DFT results

[DFT-PBEsol] orthorhombic InGa3Al2N6 (C222, No. 21): K_0 = 182 GPa
[r2SCAN+D3(BJ)] Au2N2C2SO (Pm), on the lattice of Ag2N2C2SO: theoretical minimum vertical band gap = 2.348 eV